Calculated properties

gas-phase reaction Be(NMe2)2 → BeH(NMe2) + MeN=CH2 | PBE0-D3(BJ) (remark: not checked against measurements; the saddle lies below the separated products) | single-step barrier height in enthalpy at 298 K 166.7 kJ mol⁻¹ | molar entropy of activation for one step at 298 K and 1 bar 6 J/(mol K)
O vacancy near where SiO2 meets the (11-20) face of 4H-SiC, 4.7 Å from interface 2 in a-SiO2, coordinated by 2 Si | HSE06 (remark: one site in one model; not converged with the cell's size; this method missed its lab check) | U_eff = E(q+1) + E(q−1) − 2E(q) at q = +1 -1.72 eV
NiAl (Pm-3m, #221), Cr on Al's site at the antiphase boundary on (112), displacement vector 1/2[11-1] | r2SCAN (remark: this method probably overstates the magnetism) | m_Cr at the fault-plane nearest site 3.11 Bohr magnetons | local magnetic moment on Cr in the bulk-like region away from the fault 3.04 Bohr magnetons
the gas-phase reaction NbCl5(PH3) → NbCl5 + PH3 | a collision-limit estimate on ωB97M(2)//PBE0-D3(BJ) (remark: not checked against measurements) | log10(k∞,max/s⁻¹) at 200 °C 11.2 | log10(k∞,max/s⁻¹) at 300 °C 12.3 | log10(k∞,max/s⁻¹) at 400 °C 13.1